Computed values

r2SCAN with the RPA's correction gives intermetallic KAu5 in P6/mmm, #191 a RPA-corrected mean E_vac for a set of vacancies of 0.86 eV.
r2SCAN+rVV10 predicts that claudetite (As2O3) in P21/c has a density of 4.30 g/cm³, an energy relative to competing phases of -129 meV per atom and a cohesive energy per atom of 4.21 eV/atom. When it is measured, the density is 4020 kg/m³ (monoclinic (claudetite II)) and the cohesive energy is 4.1007 eV per atom (claudetite, 0 K).
HSE06 predicts that Cs2TiW2TeO12 in C2/m has a magnetic moment per atom of 0.00 μB/atom.
r2SCAN+rVV10 predicts that the (100) surface plane of Ca3Li4N6Si2 in C2/m, #12 has a specific surface energy of 1.50 J m-2.
r2SCAN predicts that H5Na3O16Se4 in P-1, #2 has an optical dielectric constant calculated with r2SCAN of 2.42.
r2SCAN gives strontium lanthanum silver telluride (SrLaAgTe3) in Pnma, #62 a G of 17 GPa and an elastic modulus of 45 GPa.
r2SCANh gives titanium iridium oxide (Ti2IrO6) in P4_2/mnm, #136 a magnetic moment per atom of 0.00 μB/atom.
PBEsol predicts that hafnium titanium nitride (Hf6TiN8) in Fm-3m, #225 has a density of 11.68 g/cm³, an energy relative to competing phases of 1 meV per atom and a DOS at the Fermi level of 0.27 per eV per atom.
r2SCAN+rVV10 gives gallium aluminum antimonide (Ga4Al5Sb9) in P3m1, #156 an energy relative to competing phases of 2 meV per atom and a cohesive energy per atom of 3.33 eV/atom.
r2SCAN+rVV10 gives ordered Mg0.2Hg0.8Te in I-4m2, #119 a G of 13 GPa and an elastic modulus of 36 GPa.
r2SCAN predicts that the (010) surface plane of zinc tin oxide (ZnSn3O7) in P-1, #2 has a specific surface energy of 1.26 J m-2.
r2SCAN+rVV10 predicts that AsBa3O4RuSc in P4/nmm, #129 has a mean atomic volume of 18.6 Å3/atom.
r2SCANh predicts that BiCu16Zn7GaGe7S32 in P1 has a magnetic moment per atom of 0.00 μB/atom.
r2SCAN predicts that intermetallic Mn4CoBi2 in I4/mcm, #140 has a largest site-resolved magnetic moment of 3.71 Bohr magnetons, a magnetization of 1.43 T, an abs(P(EF)) of 8 % and an energy gain of the FM state over the most stable alternative spin configuration of 47 meV per magnetic atom.
r2SCAN gives intermetallic TiNi2Hg in Pmma, #51 a bulk modulus B of 152 GPa.
HSE06 predicts that Sr(NO3)2 in P21/c has a calculated band gap Eg of 5.54 eV.